## ZnSi2O5 [P2_1, no. 4]
r2SCAN meta-GGA results
V/N: 13.3 Å³ per atom

## Mo3S7 [P1]
r2SCAN+rVV10 results
V/N: 20.0 Å³ per atom

## Co2LaF7 [P2_12_12_1, no. 19]
r2SCAN+U results
V/N: 13.4 Å³ per atom

## Ru2Ba3O9 [R-3c, no. 167]
r2SCAN meta-GGA results
V/N: 14.4 Å³ per atom

## Mo2Mg5O8 [P-3, no. 147]
r2SCAN+U results
V/N: 10.2 Å³ per atom

## Dy2MgS4 [Cmc21]
r2SCAN meta-GGA results
V/N: 21.6 Å³ per atom

## Fe2Ga3Al5 [Pmmn]
r2SCAN meta-GGA results
V/N: 14.6 Å³ per atom

## MoMn3N4 [C2/m, no. 12]
r2SCAN meta-GGA results
V/N: 9.6 Å³ per atom

## Zn2PdNb [P4/nmm, no. 129]
r2SCAN meta-GGA results
V/N: 15.1 Å³ per atom

## MgW2MoN6 [P1]
r2SCAN meta-GGA results
V/N: 11.2 Å³ per atom

## Zn3InGaN4 [P1]
r2SCAN meta-GGA results
V/N: 13.1 Å³ per atom

## AlLaCa3As4 [Pbam, no. 55]
r2SCAN meta-GGA results
V/N: 26.2 Å³ per atom